{"formula": "trigonal Zn₁₆GaZr₁₈N₃₆", "sg": "P3m1, no. 156", "xc": "r2SCAN meta-GGA", "ρ_calc [g cm⁻³]": 6.13, "formation energy with respect to competing phases [meV atom⁻¹]": 47, "cohesive energy [eV atom⁻¹]": 5.35, "N(EF) [per eV per atom]": 0.14}